Calculated properties

Compound & Functional & Remark & Result \\
\hline
P6$_3$/mmc LaSeF (0001)/P6$_3$/mmc YSF (0001), fit 3 & r²SCAN+rVV10 with HSE06 band edges & - & VBO (LaSeF − YSF) -0.205 eV; CBO (LaSeF − YSF) -1.29 eV \\
P-3m1 CaZn2As2(10-11) on P-62m SrP(10-10) & r²SCAN+rVV10 with HSE06 band edges & - & VBO (CaZn$_2$As$_2$ − SrP) 0.0520 eV; CBO (CaZn$_2$As$_2$ − SrP) 0.130 eV \\
Ag(001) on YF3(010) (β-YF3 structure) & r²SCAN+rVV10 & this method failed a lab check: a work of adhesion's change between two substrates & work of separation (WoS) 0.380 J/m^2; min(W$_{sep}$, 2γ_metal) 0.381 J/m^2; contact angle (CA) 135 deg \\
GaN channel with an amorphous Al$_{0.9}$Lu$_{0.1}$O$_{1.5}$ dielectric & r²SCAN & a learned potential made the glass & insulator density 3.74 g cm⁻³; electronic contribution to the insulator's dielectric constant 2.77 \\